Simulation summary

Formula & Space group & Theory & Theoretical bandgap [eV] & observed \\
\hline
orthorhombic perovskite magnesium titanate & Pnma, #62 & GW (G₀W₀@HSE06) & 4.50 & MgTiO3 (R-3): band gap 3.7 eV (298 K) \\
KSiN5O2 & P21/c & hybrid DFT (HSE06) & 2.67 & - \\